First-principles data

formula & symmetry & system & method & result \\
\hline
calcite-type NiCO3 & - & chromium-for-nickel substitution, on 1 of 8 sublattice sites & r2SCAN & net magnetic moment of the simulation cell (spin only) 1.986 μB; highest spin moment of any atom 3.438 μB \\
(100) TiTaGe2Si2 surface & C2, no. 5 & 4.3 Å thick layer & PBE & mean nearest-neighbor separation 2.603 Å; film thickness (nucleus to nucleus) 3.182 Å; shortest interatomic distance 2.565 Å \\